Computed values

| crystal | symmetry | theory | result |
|---|---|---|---|
| monoclinic calcium chloride iodide (CaICl) | C2/m | r²SCAN+rVV10 | single-crystal elastic constant C44 11.8 GPa; single-crystal elastic constant C55 5.0 GPa; single-crystal elastic constant C66 9.5 GPa; single-crystal elastic constant C15 2.0 GPa; single-crystal elastic constant C25 -0.1 GPa; single-crystal elastic constant C35 -7.6 GPa |
| Ti3Ta2Nb2 | C2/m | DFT-r2SCAN | single-crystal elastic constant C46 -3.7 GPa |